With DFT (r2SCAN), we obtain for hafnium lead oxide (HfPbO₄) (P-42₁m) a lowest optical-branch frequency at the BZ center (negative for an imaginary mode) of 77.02 cm⁻¹, a lattice thermal conductivity at 300 K, averaged over x, y and z of 16.17 W/mK, a κL (⊥ c, 300 K) of 15.69 W/mK, a lattice thermal conductivity κL along c at 300 K of 17.14 W/mK and a Tr(κL)/3 at 300 K with zero isotopic mass variance of 16.23 W/mK.

Calculations on In₇As₂Bi₅ (R3m) with DFT-PBEsol yield a formation energy of 0.0 eV/atom.